Calculated properties

an isolated pair of neutral Ti and Ni atoms, lowest electronic state found, relative to the separate atoms | scalar-relativistic MP2 (remark: not checked against measurements) | interaction energy (1.1 Å apart) 32.17 eV
CH$_{3}$NH adsorbed on the ScSi (010) face terminated by scandium and silicon (c axis shortest, b axis longest) | r2SCAN+rVV10//rev-vdW-DF2 (remark: the same calculation in rev-vdW-DF2 missed its lab check) | formation energy (against CH4(g), NH3(g) and H2(g)) -0.26 eV
a-Si$_{3}$N$_{4}$ surface bearing 4.3 NH$_{2}$ groups and 4.3 NH groups per nm², reaction NMe3 → C3H9N* (in which the surface's N-Si bond parts; NMe3 = trimethylamine), A = 1.16 nm² per cell | ωB97M-V//r2SCAN+rVV10 (remark: r2SCAN+rVV10 missed its lab check on barriers; its edge-sharing tetrahedra may be unusually reactive; one patch of a glass that a learned potential made; the slab has a lower form) | activation barrier (from the adsorbed state) 1.24 eV | transition-state energy (relative to the separated reactants) 0.64 eV
gas-phase reaction Ti(NEtMe)4 + H2 → TiH(NEtMe)3 + HNEtMe | PBE0-D3(BJ) (remark: not checked against measurements) | activation enthalpy at 298 K (one step, from separated reactants) 105.4 kJ/mol | activation entropy at 298 K and 1 bar (one step, from separated reactants) -143 J/(mol K)
gaseous C7H8NO (SMILES COc1ccc([NH])cc1) | ωB97M-V//ωB97X-D3(BJ) (remark: not checked against measurements) | adiabatic ionization energy 7.02 eV
the gas-phase reaction C2H4 → CH2CH + H | CCSD(T)//PBE0-D3(BJ) | reaction enthalpy at 298 K 461.3 kJ/mol
4H-SiC in P6$_{3}$mc, no. 186, H at an interstitial site, 4H polytype, charge +1, Cs symmetry, local vibrational mode: the 3rd highest of 3, mostly of atoms other than the defect's H, in a phonon gap | PBEsol at r2SCAN's lattice (remark: its lab check passed, but had no case like this) | harmonic wavenumber 648 cm-1
CHCHCC/Ru(10$\bar{1}$5) adsorption system | rev-vdW-DF2 | shortest bond from adsorbate C to surface Ru 2.01 Å | longest C-C bond length within the adsorbate 1.42 Å | C-H bond length within the adsorbate 1.10 Å
oxidative reaction of CH3C(O)OOH with the Si–Si linkage of the silicon model cluster Si(OH)$_{3}$–SiH$_{3}$ in aqueous medium, 3 additional explicit water molecules, 1 M etchant, stepwise oxidation | ωB97M-V/C-PCM//B3LYP-D4 (remark: this method missed its lab check) | Gibbs energy of the reactant complex relative to the separated reactants (25 °C) 19.8 kJ/mol | Gibbs energy of the first transition state relative to the separated reactants (Si-O forms, 25 °C) 87.0 kJ/mol | Gibbs energy of the intermediate relative to the separated reactants (adduct, 25 °C) 67.4 kJ/mol | Gibbs energy of the second transition state relative to the separated reactants (Si-O forms, Si-Si breaks and O-O breaks, 25 °C) 80.9 kJ/mol | Gibbs energy of the product complex relative to the separated reactants (25 °C) -539.1 kJ/mol
amorphous oxide with a metal composition of In:Ga:Zn = 5:1:6, O atom (neighbours Ga at 1.87 Å (which has 3 O), In at 2.23 Å (5 O), In at 2.29 Å (6 O), In at 2.32 Å (6 O); 2.68 Å from the defect) at an O vacancy (charge +1; the missing O was bonded to 2 In, 1 Ga and 1 Zn; nearest metals Ga at 1.8 Å, In at 2.0 Å, Zn at 2.4 Å, In at 2.7 Å and In at 3.6 Å) | HSE06 on r2SCAN geometries (remark: not checked against measurements; a learned potential made the glass; this form is never the stable one in HSE06) | isotropic ¹⁷O hyperfine coupling -44.7 MHz | principal ¹⁷O hyperfine value (smallest in size) -31.0 MHz | principal ¹⁷O hyperfine value (middle in size) -31.4 MHz | principal ¹⁷O hyperfine value (largest in size) -71.6 MHz
surface dissociation step SiH$_{4}$* + * → SiH$_{3}$* + H* on Ni/Si-terminated NiSi(111) | harmonic transition-state theory on r2SCAN+rVV10//rev-vdW-DF2 (remark: the same calculation in rev-vdW-DF2 missed its lab check on barriers; the saddle is mainly another motion than the bond's breaking) | log10 of the forward rate constant in s⁻¹ (200 °C) 9.8 | log10 of the forward rate constant in s⁻¹ (300 °C) 10.1 | log10 of the forward rate constant in s⁻¹ (400 °C) 10.3 | log10 of the backward rate constant in s⁻¹ (300 °C, per site at unit coverages) -1.3 | log10 of the reaction probability per collision from the gas (300 °C) -1.5
wurtzite AlN, Cl at the N position, charge +1, spin 1/2, about Cs symmetry, nucleus: Al with 4 N at 1.85 to 1.92 Å, 4.84 Å from the atom with the most spin | HSE06 | quadrupole coupling eQVzz/h of ²⁷Al 3.33 MHz | field-gradient asymmetry η 0.55 | net spin on the atom (in its Voronoi cell) 0.010 electrons | net s spin on the atom (in its PAW sphere) 0.002 electrons | net p spin on the atom (in its PAW sphere) 0.002 electrons | net d spin on the atom (in its PAW sphere) 0.001 electrons
amorphous oxide with a metal composition of In:Ga:Zn = 1:3:6, In atom (bonded to 5 O; 2.65 Å from the defect) at interstitial H (charge +1; as a hydroxyl; nearest metals Ga at 2.4 Å, In at 2.6 Å, In at 2.6 Å, Zn at 2.7 Å and Zn at 2.9 Å) | LAK on r2SCAN geometries (remark: such values missed their lab check, which had only other elements; a learned potential made the glass) | quadrupole coupling C_Q of ¹¹⁵In 249 MHz
low-density amorphous InGaZnO$_{4}$ (5.53 g/cm³), Zn atom (bonded to 4 O; 3.34 Å from the defect) at an O vacancy holding one H (charge -1; as H on metal; the missing O was bonded to 3 In and 1 Ga; nearest metals Ga at 2.0 Å, In at 2.2 Å, In at 2.3 Å, In at 2.7 Å and In at 3.0 Å) | LAK on r2SCAN geometries (remark: such values missed their lab check; a learned potential made the glass; metals trap two of the electrons, and in HSE06 such forms are almost never as stable as charge +1) | quadrupole coupling C_Q of ⁶⁷Zn 16.9 MHz
[As(H$_{3}$SiO$_{4}$)(OH)$_{2}$] species in an aqueous medium, trigonal pyramidal, singlet, ligand bound by 1 O, protonated at O ×3; ligand, in any protonation state: silicate | ωB97M-V/SMD//B3LYP-D4 with no outer waters | HOMO energy -10.250 eV | LUMO energy (may be a diffuse state) 0.758 eV | continuum solvation energy -113.4 kJ/mol | dipole moment 9.06 D
cyclo[CH(O)CHCHCHCHCH]_ad + O_ad → cyclo[CCHCH(O)CHCHCH]_ad + OH_ad on the (111) surface of Ir | harmonic transition-state theory on r2SCAN+rVV10//rev-vdW-DF2 (remark: the same calculation in rev-vdW-DF2 missed its lab check on barriers) | log10 of the forward rate constant in s⁻¹ (200 °C, per site at unit coverages) -4.6 | log10 of the forward rate constant in s⁻¹ (300 °C, per site at unit coverages) -1.5 | log10 of the forward rate constant in s⁻¹ (400 °C, per site at unit coverages) 0.7 | log10 of the backward rate constant in s⁻¹ (300 °C, per site at unit coverages) 4.6